{"compound": "LaCuSeS", "space_group": "P21/c", "method": "r2SCAN meta-GGA", "one-dimensional r.m.s. amplitude of vibration of lanthanum atoms at 298 K [Å]": 0.088, "one-dimensional r.m.s. amplitude of vibration of copper atoms at 298 K [Å]": 0.126, "one-dimensional r.m.s. amplitude of vibration of selenium atoms at 298 K [Å]": 0.093, "one-dimensional r.m.s. amplitude of vibration of sulfur atoms at 298 K [Å]": 0.088}
{"compound": "Ba2As2O5", "space_group": "P21/c", "method": "r2SCAN meta-GGA", "one-dimensional r.m.s. amplitude of vibration of barium atoms at 298 K [Å]": 0.105, "one-dimensional r.m.s. amplitude of vibration of arsenic atoms at 298 K [Å]": 0.100, "one-dimensional r.m.s. amplitude of vibration of oxygen atoms at 298 K [Å]": 0.130}
{"compound": "CeNbO4", "space_group": "C2/c", "method": "r²SCAN+U", "one-dimensional r.m.s. amplitude of vibration of cerium atoms at 298 K [Å]": 0.076, "one-dimensional r.m.s. amplitude of vibration of niobium atoms at 298 K [Å]": 0.073, "one-dimensional r.m.s. amplitude of vibration of oxygen atoms at 298 K [Å]": 0.095}
{"compound": "lithium manganese orthosilicate", "space_group": "Pc", "method": "r²SCAN+U", "one-dimensional r.m.s. amplitude of vibration of lithium atoms at 298 K [Å]": 0.106, "one-dimensional r.m.s. amplitude of vibration of manganese atoms at 298 K [Å]": 0.088, "one-dimensional r.m.s. amplitude of vibration of silicon atoms at 298 K [Å]": 0.072, "one-dimensional r.m.s. amplitude of vibration of oxygen atoms at 298 K [Å]": 0.088}
{"compound": "Ca3SF3", "space_group": "R-3", "method": "r2SCAN meta-GGA", "one-dimensional r.m.s. amplitude of vibration of calcium atoms at 298 K [Å]": 0.090, "one-dimensional r.m.s. amplitude of vibration of sulfur atoms at 298 K [Å]": 0.086, "one-dimensional r.m.s. amplitude of vibration of fluorine atoms at 298 K [Å]": 0.104}
{"compound": "K3NaW2O8", "space_group": "C2/c", "method": "r2SCAN meta-GGA", "one-dimensional r.m.s. amplitude of vibration of potassium atoms at 298 K [Å]": 0.158, "one-dimensional r.m.s. amplitude of vibration of sodium atoms at 298 K [Å]": 0.126, "one-dimensional r.m.s. amplitude of vibration of tungsten atoms at 298 K [Å]": 0.113, "one-dimensional r.m.s. amplitude of vibration of oxygen atoms at 298 K [Å]": 0.174}
{"compound": "Ba3Al10GeO20", "space_group": "C2/m", "method": "r2SCAN meta-GGA", "one-dimensional r.m.s. amplitude of vibration of barium atoms at 298 K [Å]": 0.087, "one-dimensional r.m.s. amplitude of vibration of aluminum atoms at 298 K [Å]": 0.064, "one-dimensional r.m.s. amplitude of vibration of germanium atoms at 298 K [Å]": 0.056, "one-dimensional r.m.s. amplitude of vibration of oxygen atoms at 298 K [Å]": 0.080}
{"compound": "CdZnSe2", "space_group": "I-42d", "method": "r²SCAN+rVV10", "one-dimensional r.m.s. amplitude of vibration of cadmium atoms at 298 K [Å]": 0.133, "one-dimensional r.m.s. amplitude of vibration of zinc atoms at 298 K [Å]": 0.122, "one-dimensional r.m.s. amplitude of vibration of selenium atoms at 298 K [Å]": 0.110}
{"compound": "Ba2Ni(OH)6", "space_group": "P21/c", "method": "r²SCAN+U", "one-dimensional r.m.s. amplitude of vibration of barium atoms at 298 K [Å]": 0.108, "one-dimensional r.m.s. amplitude of vibration of nickel atoms at 298 K [Å]": 0.099, "one-dimensional r.m.s. amplitude of vibration of oxygen atoms at 298 K [Å]": 0.120, "one-dimensional r.m.s. amplitude of vibration of hydrogen atoms at 298 K [Å]": 0.179}
{"compound": "Zn2Ge2AsP3", "space_group": "C2", "method": "r2SCAN meta-GGA", "one-dimensional r.m.s. amplitude of vibration of zinc atoms at 298 K [Å]": 0.097, "one-dimensional r.m.s. amplitude of vibration of germanium atoms at 298 K [Å]": 0.081, "one-dimensional r.m.s. amplitude of vibration of arsenic atoms at 298 K [Å]": 0.082, "one-dimensional r.m.s. amplitude of vibration of phosphorus atoms at 298 K [Å]": 0.082}
{"compound": "YbHg3", "space_group": "P63/mmc", "method": "r2SCAN meta-GGA", "one-dimensional r.m.s. amplitude of vibration of ytterbium atoms at 298 K [Å]": 0.133, "one-dimensional r.m.s. amplitude of vibration of mercury atoms at 298 K [Å]": 0.140}
{"compound": "CrBON", "space_group": "Pmc21", "method": "r2SCAN meta-GGA", "one-dimensional r.m.s. amplitude of vibration of chromium atoms at 298 K [Å]": 0.062, "one-dimensional r.m.s. amplitude of vibration of boron atoms at 298 K [Å]": 0.061, "one-dimensional r.m.s. amplitude of vibration of oxygen atoms at 298 K [Å]": 0.062, "one-dimensional r.m.s. amplitude of vibration of nitrogen atoms at 298 K [Å]": 0.057}
{"compound": "dicesium sodium hexacyanocobaltate", "space_group": "P21/c", "method": "r2SCAN meta-GGA", "one-dimensional r.m.s. amplitude of vibration of cesium atoms at 298 K [Å]": 0.197, "one-dimensional r.m.s. amplitude of vibration of sodium atoms at 298 K [Å]": 0.142, "one-dimensional r.m.s. amplitude of vibration of cobalt atoms at 298 K [Å]": 0.125, "one-dimensional r.m.s. amplitude of vibration of carbon atoms at 298 K [Å]": 0.150, "one-dimensional r.m.s. amplitude of vibration of nitrogen atoms at 298 K [Å]": 0.198}
{"compound": "Ti3W", "space_group": "Fm-3m", "method": "r2SCAN meta-GGA", "one-dimensional r.m.s. amplitude of vibration of titanium atoms at 298 K [Å]": 0.126, "one-dimensional r.m.s. amplitude of vibration of tungsten atoms at 298 K [Å]": 0.115}
{"compound": "LaYZn2As2O2", "space_group": "P4mm", "method": "r2SCAN meta-GGA", "one-dimensional r.m.s. amplitude of vibration of lanthanum atoms at 298 K [Å]": 0.078, "one-dimensional r.m.s. amplitude of vibration of yttrium atoms at 298 K [Å]": 0.081, "one-dimensional r.m.s. amplitude of vibration of zinc atoms at 298 K [Å]": 0.108, "one-dimensional r.m.s. amplitude of vibration of arsenic atoms at 298 K [Å]": 0.093, "one-dimensional r.m.s. amplitude of vibration of oxygen atoms at 298 K [Å]": 0.084}
{"compound": "CaY2O4", "space_group": "Pnma", "method": "r2SCAN meta-GGA", "one-dimensional r.m.s. amplitude of vibration of calcium atoms at 298 K [Å]": 0.093, "one-dimensional r.m.s. amplitude of vibration of yttrium atoms at 298 K [Å]": 0.066, "one-dimensional r.m.s. amplitude of vibration of oxygen atoms at 298 K [Å]": 0.084}
{"compound": "HfZr2C3", "space_group": "P-3m1", "method": "r2SCAN meta-GGA", "one-dimensional r.m.s. amplitude of vibration of hafnium atoms at 298 K [Å]": 0.047, "one-dimensional r.m.s. amplitude of vibration of zirconium atoms at 298 K [Å]": 0.048, "one-dimensional r.m.s. amplitude of vibration of carbon atoms at 298 K [Å]": 0.059}
{"compound": "γ-copper(II) pyrovanadate", "method": "r2SCAN meta-GGA", "one-dimensional r.m.s. amplitude of vibration of copper atoms at 298 K [Å]": 0.095, "one-dimensional r.m.s. amplitude of vibration of vanadium atoms at 298 K [Å]": 0.078, "one-dimensional r.m.s. amplitude of vibration of oxygen atoms at 298 K [Å]": 0.107}
{"compound": "cubic Ti3Sb", "method": "r2SCAN meta-GGA", "one-dimensional r.m.s. amplitude of vibration of titanium atoms at 298 K [Å]": 0.075, "one-dimensional r.m.s. amplitude of vibration of antimony atoms at 298 K [Å]": 0.072}
{"compound": "TiCu2P", "space_group": "I41/amd", "method": "r2SCAN meta-GGA", "one-dimensional r.m.s. amplitude of vibration of titanium atoms at 298 K [Å]": 0.067, "one-dimensional r.m.s. amplitude of vibration of copper atoms at 298 K [Å]": 0.077, "one-dimensional r.m.s. amplitude of vibration of phosphorus atoms at 298 K [Å]": 0.065}
{"compound": "Rb2NiCl6", "space_group": "Fm-3m", "method": "r²SCAN+U+rVV10", "one-dimensional r.m.s. amplitude of vibration of rubidium atoms at 298 K [Å]": 0.147, "one-dimensional r.m.s. amplitude of vibration of nickel atoms at 298 K [Å]": 0.114, "one-dimensional r.m.s. amplitude of vibration of chlorine atoms at 298 K [Å]": 0.144}
{"compound": "NiCoFeO4", "space_group": "Imma", "method": "r²SCAN+U", "one-dimensional r.m.s. amplitude of vibration of nickel atoms at 298 K [Å]": 0.061, "one-dimensional r.m.s. amplitude of vibration of cobalt atoms at 298 K [Å]": 0.053, "one-dimensional r.m.s. amplitude of vibration of iron atoms at 298 K [Å]": 0.061, "one-dimensional r.m.s. amplitude of vibration of oxygen atoms at 298 K [Å]": 0.068}
{"compound": "matlockite-type barium fluoride chloride", "method": "r2SCAN meta-GGA", "one-dimensional r.m.s. amplitude of vibration of barium atoms at 298 K [Å]": 0.099, "one-dimensional r.m.s. amplitude of vibration of chlorine atoms at 298 K [Å]": 0.123, "one-dimensional r.m.s. amplitude of vibration of fluorine atoms at 298 K [Å]": 0.114}
{"compound": "MgAl2SiN4", "space_group": "I-42m", "method": "r2SCAN meta-GGA", "one-dimensional r.m.s. amplitude of vibration of magnesium atoms at 298 K [Å]": 0.065, "one-dimensional r.m.s. amplitude of vibration of aluminum atoms at 298 K [Å]": 0.056, "one-dimensional r.m.s. amplitude of vibration of silicon atoms at 298 K [Å]": 0.051, "one-dimensional r.m.s. amplitude of vibration of nitrogen atoms at 298 K [Å]": 0.060}
{"compound": "Mg2NbMoO6", "space_group": "R3", "method": "r²SCAN+U", "one-dimensional r.m.s. amplitude of vibration of magnesium atoms at 298 K [Å]": 0.075, "one-dimensional r.m.s. amplitude of vibration of niobium atoms at 298 K [Å]": 0.056, "one-dimensional r.m.s. amplitude of vibration of molybdenum atoms at 298 K [Å]": 0.054, "one-dimensional r.m.s. amplitude of vibration of oxygen atoms at 298 K [Å]": 0.073}
{"compound": "Na3Y3(BO3)4", "space_group": "P63mc", "method": "r2SCAN meta-GGA", "one-dimensional r.m.s. amplitude of vibration of sodium atoms at 298 K [Å]": 0.125, "one-dimensional r.m.s. amplitude of vibration of yttrium atoms at 298 K [Å]": 0.074, "one-dimensional r.m.s. amplitude of vibration of boron atoms at 298 K [Å]": 0.082, "one-dimensional r.m.s. amplitude of vibration of oxygen atoms at 298 K [Å]": 0.104}
{"compound": "Cr3AlC2", "space_group": "P63/mmc", "method": "r2SCAN meta-GGA", "one-dimensional r.m.s. amplitude of vibration of chromium atoms at 298 K [Å]": 0.062, "one-dimensional r.m.s. amplitude of vibration of aluminum atoms at 298 K [Å]": 0.080, "one-dimensional r.m.s. amplitude of vibration of carbon atoms at 298 K [Å]": 0.066}
{"compound": "pyroxene CaNiGe2O6", "method": "r²SCAN+U", "one-dimensional r.m.s. amplitude of vibration of calcium atoms at 298 K [Å]": 0.083, "one-dimensional r.m.s. amplitude of vibration of nickel atoms at 298 K [Å]": 0.070, "one-dimensional r.m.s. amplitude of vibration of germanium atoms at 298 K [Å]": 0.066, "one-dimensional r.m.s. amplitude of vibration of oxygen atoms at 298 K [Å]": 0.084}
{"compound": "half-Heusler TiIrSb", "space_group": "F-43m", "method": "r2SCAN meta-GGA", "one-dimensional r.m.s. amplitude of vibration of titanium atoms at 298 K [Å]": 0.064, "one-dimensional r.m.s. amplitude of vibration of iridium atoms at 298 K [Å]": 0.061, "one-dimensional r.m.s. amplitude of vibration of antimony atoms at 298 K [Å]": 0.062}
{"compound": "cubic K2SiF6", "space_group": "Fm-3m", "method": "r2SCAN meta-GGA", "one-dimensional r.m.s. amplitude of vibration of potassium atoms at 298 K [Å]": 0.143, "one-dimensional r.m.s. amplitude of vibration of silicon atoms at 298 K [Å]": 0.121, "one-dimensional r.m.s. amplitude of vibration of fluorine atoms at 298 K [Å]": 0.158}
{"compound": "Zr2Ni2InBi", "space_group": "I-42d", "method": "r2SCAN meta-GGA", "one-dimensional r.m.s. amplitude of vibration of zirconium atoms at 298 K [Å]": 0.067, "one-dimensional r.m.s. amplitude of vibration of nickel atoms at 298 K [Å]": 0.071, "one-dimensional r.m.s. amplitude of vibration of indium atoms at 298 K [Å]": 0.071, "one-dimensional r.m.s. amplitude of vibration of bismuth atoms at 298 K [Å]": 0.067}
{"compound": "HgBeSe2", "space_group": "Pna21", "method": "r2SCAN meta-GGA", "one-dimensional r.m.s. amplitude of vibration of mercury atoms at 298 K [Å]": 0.143, "one-dimensional r.m.s. amplitude of vibration of beryllium atoms at 298 K [Å]": 0.108, "one-dimensional r.m.s. amplitude of vibration of selenium atoms at 298 K [Å]": 0.100}